## rhombohedral Sn4HgS5 [R-3m, No. 166]
r2SCAN+SOC results
V/N: 23.7 Å³/atom

## tetragonal Ga2SbBi [I-42d, No. 122]
PET-MAD-S 1.6 (machine-learned potential) results
isotropic average of the lattice thermal conductivity tensor at room temperature: 14.73 W/mK
lattice thermal conductivity κ⊥ (normal to c) at room temperature: 14.88 W/mK
c-axis lattice thermal conductivity at room temperature: 14.44 W/mK
mean κ_lat of the monoisotopic crystal at room temperature: 14.88 W/mK

## triclinic TlCaSbBr5Cl [P1, No. 1]
LDA results
harmonic mean of the directional hole effective masses: 1.285 m₀

## monoclinic Zn2CdMgTe2S2 [P2, No. 3]
r²SCAN results
heat of formation: -0.84 eV atom⁻¹